PdAs2O6 (palladium metaarsenate) (P-31m), under biaxial strain of +0.5% in the (10-10) plane | DFT (r2SCAN) | mean atomic volume: 10.6 Å^3/atom
Ir6CrMo (P4/mmm), -1.5% uniaxial strain parallel to [100] | MS-PBEl | mean density of states in a window of roughly ±0.2 eV centred on EF: 0.571 states/eV per atom | spin polarization near the Fermi level: 39.38 % | maximum spin magnetic moment on a single atom: 2.296 Bohr magnetons
PtCo3Al4 (Im-3m) | DFT-LDA | mean density of states in a window of roughly ±0.2 eV centred on EF: 0.602 states/eV per atom | spin polarization near the Fermi level: 23.83 % | maximum spin magnetic moment on a single atom: 0.320 Bohr magnetons
ZrSc4N5 (I4/m), +1% biaxial strain parallel to (100), zero out-of-plane strain | PET-MAD-S 1.6 (machine-learned potential) | strain energy: 3.574 meV atom⁻¹ | mean biaxial stress (tension positive): 4.920 GPa